Task: estimate the r²SCAN+rVV10 result for a (10-12) slab of Bi3 O1 Te3 (space group P6_3/m).
Answer: surface energy 0.4 J/m2

Q: What does DFT (r2SCAN) give for Cs10 P2 Te3 (space group Cmmm)?
A: The density is 3.93 g/cm³, the energy above competing phases is 25 meV/atom, the cohesive energy is 2.24 eV/atom and the states at Fermi level is 0.04 per eV per atom.

Task: estimate the DFT (r2SCAN) result for a (111) slab of Nb1 Pt3 (space group I4/mmm).
Answer: work function 4.8 eV

Task: estimate the DFT (r2SCAN) result for B1 Li1 O5 Te1 (space group P2_1/c).
Answer: electronic permittivity by r2SCAN 3.52

Task: estimate the DFT (r2SCAN) result for a (101) slab of Ac1 Ba1 N1 O3 Si1 (space group Pnma).
Answer: ionization energy 3.6 eV

Q: What does DFT (r2SCAN) give for NiAs-type magnesium telluride (space group P6_3/mmc)?
A: The electronic permittivity by r2SCAN is 7.60.

Task: estimate the DFT (r2SCAN) result for a (111) slab of Ca8 Ga12 O27 (space group Amm2).
Answer: surface energy 1.1 J/m2

Q: What does DFT (r2SCAN) give for Y6MoSb2 (space group P-62m)?
A: The volume is 28 Å³/atom.